Calculated properties

According to hybrid DFT (HSE06), substitutional S in Si-I (charge +1, spin 1/2, about C3v symmetry, nucleus: Si with 4 Si at 2.35 to 2.37 Å, 2.35 Å from the atom with the most spin, mean of 9 alike) (remark: the isotropic part lacks core polarization) has an isotropic ²⁹Si hyperfine coupling a of 5.60 MHz and an axial ²⁹Si hyperfine coupling b (A∥ = a + 2b) of 0.16 MHz.
At the transition-state theory on HSE06-D3(BJ)//r²SCAN+rVV10 level, the reaction C2H5* → H* + C2H4(g) (β-hydride elimination; the group's β H atom goes to a surface Ga atom that is two bonds from its site) at two neighbouring top atoms (Ga-C2H5 and Ga-H) on H-precovered GaN(0001), reaction site excepted (H on three top atoms in four, 1.05 nm² cell) (remark: not checked against measurements; the products lie above the transition state) shows a log10 of the rate constant of crossing the barrier in s⁻¹ (700 °C) of 7.5, a log10 of the rate constant of crossing the barrier in s⁻¹ (900 °C) of 8.4 and a log10 of the rate constant of crossing the barrier in s⁻¹ (1100 °C) of 9.1.
According to PBE0-D3(BJ)/SMD//B3LYP-D4, hydrolysis of Si(OH)2F–OSiH3 (a cluster mimicking SiO2) at the Si–O bond promoted by H3PO4(aq) (3 further explicit waters, etchant at 1 mol/L, associative path) (remark: this method missed its lab check) has a Gibbs energy of the reactant complex relative to the separated reactants (25 °C) of 19.3 kJ/mol, a Gibbs energy of the first transition state relative to the separated reactants (Si-O forms, 25 °C) of 53.8 kJ/mol, a Gibbs energy of the first intermediate relative to the separated reactants (adduct, 25 °C) of 46.3 kJ/mol, a Gibbs energy of the second transition state relative to the separated reactants (H transfer, 25 °C) of 43.6 kJ/mol, a Gibbs energy of the second intermediate relative to the separated reactants (adduct, 25 °C) of 45.8 kJ/mol and a Gibbs energy of the third transition state relative to the separated reactants (H transfer, 25 °C) of 46.0 kJ/mol.
According to r²SCAN+rVV10, GeO2 with a rutile-type crystal structure (stress-free, space group P42/mnm, the ideal rutile cell's axes a ≤ b) (remark: not checked against measurements; from finite fields, so perhaps 2-3% low) has an optical permittivity along a of 3.83, an optical permittivity along b of 3.83 and an optical permittivity along c of 4.17.
At the DFT (r2SCAN) level, an O atom (bonded to 3 In and 1 Zn; 3.18 Å from the defect) at an O vacancy (charge +2; the missing O was bonded to 1 In, 1 Ga and 2 Zn; nearest metals In at 2.2 Å, Zn at 2.6 Å, Zn at 2.8 Å, Ga at 2.9 Å and Zn at 3.0 Å) in amorphous oxide with a metal composition of In:Ga:Zn = 5:1:6 (remark: such values missed their lab check; a learned potential made the glass; the structure isn't a minimum in HSE06) shows a quadrupole coupling C_Q of ¹⁷O of -2.64 MHz and a field-gradient asymmetry η of 0.77.
At the detailed balance with unit sticking on rev-vdW-DF2 level, CH3CCH on the Sc/Si-terminated ScSi(010) surface (c < a < b setting) (remark: this method missed its lab check on binding energies) shows a log10 of the desorption rate constant in s⁻¹ (200 °C) of -1.5, a log10 of the desorption rate constant in s⁻¹ (300 °C) of 1.8 and a log10 of the desorption rate constant in s⁻¹ (400 °C) of 4.1.
At the ωB97X-D3(BJ) level, the TS of the protolysis SiH(CH3)3(g) + CH3OH(g) → SiH(CH3)2(OCH3)(g) + CH4(g) (singlet path) shows a H-C distance (forming bond) of 1.52 Å and a H-C Mayer bond order (forming bond) of 0.33.
At the r²SCAN+rVV10//rev-vdW-DF2 level, the reaction cyclo[C(CH2CH3)CH2CH2CH2CH2]* → cyclo[C(CH2CH3)CH2CH2CH2CH]* + H* on Si-terminated IrSi(011) (axes b < a < c) (remark: the same calculation in rev-vdW-DF2 missed its lab check) shows an activation barrier from the adsorbed reactant of 1.00 eV.
According to LAK ΔSCF on r²SCAN geometries, an O atom (of a hydroxyl; neighbours In at 2.12 Å (which has 5 O), Zn at 2.17 Å (5 O), In at 2.37 Å (6 O); H at 0.973 Å; 0.97 Å from the defect) at interstitial H (charge +1; as a hydroxyl; nearest metals Ga at 2.6 Å, Zn at 2.7 Å, In at 2.7 Å, In at 3.0 Å and In at 3.0 Å) in amorphous InGaZnO4 (cooled at 270 K/ps) (remark: a learned potential made the glass; includes a lasting rearrangement of the glass; without the cell's charged background, about 0.2 eV higher per unit of positive charge) has a core-level O 1s binding-energy shift (relative to its element's mean in the defect-free film) of 1.77 eV.
According to r²SCAN+rVV10, a free-standing (0001) film of 6 cation layers cut from hexagonal (P-3m1) La2O3 (indexed on a 3.9 × 3.9 × 6.1 Å cell, bare) (remark: not checked against measurements) has a surface stress along the cell's 3.93 Å edge (positive if tensile) of 3.02 N/m, a surface stress perpendicular to the cell's 3.93 Å edge (positive if tensile) of 3.01 N/m and a magnitude of the shear surface stress along the cell's 3.93 Å edge of 0.01 N/m.
According to HSE06//r²SCAN+rVV10, the removal of one surface atom as GeBr4(g) on initially bare Si0.5Ge0.5(100), with buckled dimers (p(2×2)), after adsorbing 6.5 Br per nm² (1.23 nm² cell) (remark: not checked against measurements; an upper bound; one random arrangement of the alloy) has a removal energy (at the easiest site found, with any ligands taken from the surface) of 6.04 eV.
According to r²SCAN+rVV10//rev-vdW-DF2, the reaction [AlH(CH3)2]2(g) + 1/2 [NiCl2]2(g) → Ni(s) + Al(CH3)3(g) + Al(CH3)Cl2(g) + H2(g) (remark: this method missed its lab check, putting depositions too far uphill) has an electronic reaction energy of -2.06 eV, a reaction free energy with each gas at 1 bar (200 °C) of -3.02 eV, a reaction free energy with each gas at 1 bar (300 °C) of -3.20 eV and a reaction free energy with each gas at 1 bar (400 °C) of -3.39 eV.
At the DFT (r2SCAN) level, ZnO:Mo (P63mc, [Mo] = 2.6×10²¹ cm⁻³, 6.25% of Zn sites) (periodic array of neutral dopants, at the undoped r2SCAN lattice, no spin-orbit coupling) (remark: not checked against measurements) shows a dopant scattering potential for electrons (rms matrix element times cell volume, between states 0.60 Å⁻¹ apart and 1.05 eV from the band edge) of 16 eV Å³.
According to HSE06 ΔSCF on r²SCAN+rVV10 geometries, a surface O atom (bonded to H and Si, and to Si of the adsorbate; donating an H bond to O; 0.1 Å below the adsorbate-free surface's top heavy atom) beside intact adsorbed SiCl2 on OH-terminated amorphous SiO2 (4.1 OH nm⁻²) (coverage 0.69 per nm²) (remark: its lab check passed, but had no case like this; one small patch, and a learned potential made the glass; the surface is metastable, as it has a lower form; at best metastable, as a reacted form is lower) has a core-level O 1s binding energy (from the vacuum level of the adsorbate-free surface, calibrated to one measured line) of 539.11 eV and a core-level O 1s binding-energy shift (relative to the substrate's own line) of 0.94 eV.
According to B2GP-PLYP-D3(BJ)//ωB97X-D3(BJ), gaseous OsF3⁻ (quintet, anion of: osmium trifluoride) has an electronic energy of the triplet relative to the quintet of 0.26 eV.
According to r²SCAN with HSE06 band edges, an interstitial W atom in B3 AlAs (with the pure elements as reservoirs) (remark: a lower state may be missing; not checked against measurements) has a formation energy with Fermi level in mid gap of 4.26 eV and a most stable charge with Fermi level in mid gap of 1 e.
At the B2GP-PLYP-D3(BJ)//ωB97X-D3(BJ) level, bond scission in a free FeF2(CO)4 molecule to form FeF2(CO)3 and CO (remark: not checked against measurements; a ground state's spin is unsure) shows a bond dissociation energy at 0 K of 0.05 eV.
According to PBEsol ΔSCF on r²SCAN+rVV10 geometries, an N atom (bonded to 2 C and Hf, and to W of the surface; one of 3 alike) of intact adsorbed Hf(NMe2)4 on adsorbate-free W(110) (coverage 0.88 per nm²) (remark: its lab check passed, but had no case like this; at best metastable, as a reacted form is lower) has a core-level N 1s binding energy (from the Fermi level, calibrated to one measured line) of 398.87 eV.
According to r²SCAN+rVV10, an inhibitor layer of (tert-butyl)(dimethylamino)dimethylsilane (bound by SiMe2(tBu)(NMe2) + H* → SiC6H15* + C2H7N) on amorphous Al2O3 surface with an OH density of 7.2 nm⁻² (1.11 nm² cell, 0.9 molecules per nm²) (remark: one patch of a glass that a learned potential made; the slab has a lower form; this layer may not form) has a highest occupied level of the slab (relative to vacuum) of -6.01 eV and a lowest unoccupied level of the slab (relative to vacuum) of -2.15 eV.
According to RPBE//rev-vdW-DF2, the reaction Rh(Me-amd)(CO)2* → Rh(CH3NC(CH2)NCH3)(CO)2* + H* on Si-terminated MnP-type RhSi(011) (axes b < a < c) (Me-amd: N,N'-dimethylacetamidinate) has an activation barrier from the adsorbed reactant of 1.45 eV and an energy of the transition state relative to the gas-phase reactant of -0.18 eV.
At the rev-vdW-DF2//r²SCAN+rVV10 level, the reaction [C3H4F3S]* + MoO2Cl2 → Cl* + [C3H4F3S]MoO2Cl at a full inhibitor layer of CF3C2H4SH (bound by CF3C2H4SH + NH2* → C3H4SF3* + NH3; 3.4 per nm²) on amorphous Si3N4 with surface densities of 4.3 NH2 and 4.3 NH per nm² (1.16 nm² cell) (remark: not checked against measurements; from a constrained structure, not a true saddle; its edge-sharing tetrahedra may be unusually reactive; one patch of a glass that a learned potential made; the slab has a lower form; the true top may be higher) shows a transition-state energy (relative to the separated reactants) of -0.08 eV and an activation barrier (from the adsorbed state) of 0.33 eV.
At the RPBE on rescaled r²SCAN geometries level, an unsupported (100) film with a thickness of 3 nm, made of AlNi (space group Pm-3m) (21 atomic layers, both faces Al-terminated) shows a density of states at the Fermi level of 0.499 states/(eV atom).
According to hybrid DFT (HSE06), substitutional N at the O site in a-InGaZnO with In:Ga:Zn = 5:1:3 (mean over sites) (remark: a learned potential made the glass; not checked against measurements, and a related check on crystals missed; the sites that gave a value needn't be typical) has a reaction energy of filling the O vacancy (negative if favourable) (from ½N2, charge 0 when empty and -1 when filled, Fermi level at the conduction band minimum) of 0.76 eV and a reaction energy of filling the O vacancy (negative if favourable) (from ½N2, charge +2 when empty and -1 when filled, Fermi level at the conduction band minimum) of 1.29 eV.
At the r²SCAN+rVV10 level, interstitial B in In4AsP3 (space group P-43m) (an ordered alloy) (remark: the spin is unsure; a lower state may be missing) shows a unpaired electrons (charge +3) of 0.0, a unpaired electrons (charge +1) of 0.0, a unpaired electrons (charge 0) of 1 and a local moment on the B atom (charge 0, in its PAW sphere) of 0.10 μB.
At the DFT (r2SCAN) level, an O atom (bonded to 3 In and 1 Zn; 3.14 Å from the defect) at an O vacancy (charge +2; the missing O was bonded to 4 In and 1 Zn; nearest metals Zn at 2.2 Å, In at 2.5 Å, In at 2.6 Å, In at 2.7 Å and In at 2.8 Å) in a-In-Zn-O (cation ratio In:Zn = 5:1) (remark: not checked against measurements; a learned potential made the glass; without the cell's charged background, about 0.2 eV higher per unit of positive charge; with the core hole its sign may differ) shows an initial-state O 1s binding-energy shift (relative to its element's mean in the defect-free film) of 0.13 eV and an initial-state O 1s binding-energy shift (relative to the same atom without the defect) of 0.19 eV.
According to DFT (r2SCAN), a Zn atom (neighbours O at 1.88, 1.95 and 1.97 Å; H at 1.68 Å; nearest metal Zn at 2.88 Å; 1.68 Å from the defect) at an O vacancy holding one H (charge -1; as H on metal; the missing O was bonded to 3 In; nearest metals In at 1.8 Å, In at 2.0 Å, In at 2.5 Å, Zn at 2.6 Å and In at 3.6 Å) in amorphous oxide with a metal composition of In:Ga:Zn = 3:1:1 (remark: not checked against measurements; a learned potential made the glass; metals trap two of the electrons, and in HSE06 such forms are almost never as stable as charge +1; without the cell's charged background, about 0.2 eV higher per unit of positive charge; with the core hole its sign may differ) has an initial-state Zn 1s binding-energy shift (relative to its element's mean in the defect-free film) of 0.02 eV and an initial-state Zn 1s binding-energy shift (relative to the same atom without the defect) of 0.20 eV.
According to HSE06 on r²SCAN geometries, an H atom (neighbours Zn at 1.70 Å (which has 4 O), In at 2.02 Å (5 O); nearest O at 2.28 and 2.49 Å) with the most spin in its sphere at interstitial H (charge 0; as H on metal; nearest metals Zn at 1.7 Å, In at 2.0 Å, Zn at 2.8 Å, Zn at 2.9 Å and Zn at 3.0 Å) in amorphous In-Ga-Zn oxide (In:Ga:Zn = 2:1:3) (remark: a learned potential made the glass; the structure isn't a minimum in HSE06; this form is never the stable one in HSE06) has a net s spin on the atom (in its PAW sphere) of 0.210 electrons.
According to rev-vdW-DF2, Al(C2H5)(CH3) adsorbed on the Al-terminated Al3Ta(110) surface has a shortest bond from adsorbate Al to surface Ta of 2.86 Å, a shortest bond from adsorbate Al to surface Al of 3.03 Å, a longest Al-C bond length within the adsorbate of 2.01 Å and a C-C bond length within the adsorbate of 1.54 Å.
At the r²SCAN+rVV10 level, free-standing 1T-PtSe2 monolayer with N at the Se site (remark: not checked against measurements) shows a formation energy when neutral (from N2 gas and solid Se) of 3.19 eV.
According to transition-state theory on RPBE//r²SCAN+rVV10, the ligand transfer Cl* + Al(CH3)3 → CH3* + AlCl(CH3)2, which hands CH3 to a top Hf atom (originally bonded to 4 O and 3 Cl) on chlorinated m-HfO2(-111) with 9.2 Cl/nm² (1.31 nm² cell) (remark: r2SCAN+rVV10 missed its lab check on barriers; a lower path may exist; includes the strain of a crowded layer) has a log10 of the rate of crossing the barrier in s⁻¹ (from the gas at 1 Torr, per free site, 150 °C) of -22.1, a log10 of the rate of crossing the barrier in s⁻¹ (from the gas at 1 Torr, per free site, 250 °C) of -18.1 and a log10 of the rate of crossing the barrier in s⁻¹ (from the gas at 1 Torr, per free site, 350 °C) of -15.4.
According to rev-vdW-DF2, the reaction CH2NCH* + O* → CH2NC* + OH* on Cu(111) has a C-H distance in the transition state (breaking bond) of 1.27 Å, a H-O distance in the transition state (forming bond) of 1.36 Å, a magnitude of the transition state's imaginary frequency (rigid slab) of 1175 cm-1, a net Bader charge on the adsorbate in the transition state of -0.97 e and a zero-point correction to the forward barrier of -0.15 eV.
According to RPBE + Boltzmann transport, FeB-type HfSi (space group Pnma) (remark: the same calculation in r2SCAN missed its lab check) has a phonon-limited resistivity at 373 K (along a) of 27.4 μΩ cm, a phonon-limited resistivity at 373 K (along b) of 25.3 μΩ cm, a phonon-limited resistivity at 373 K (along c) of 27.1 μΩ cm and a phonon-limited resistivity at 373 K (averaged over directions) of 26.6 μΩ cm.